## BaB6 (Pm-3m), (110) plane strained biaxially by -3.6%
DFT (PBE) results
minimum optical phonon frequency ω_min at the Γ point (imaginary modes negative): 176.7 1/cm

## rock salt CeO, (111) plane strained biaxially by -0.5%
DFT (PBEsol) results
minimum optical phonon frequency ω_min at the Γ point (imaginary modes negative): 379.4 1/cm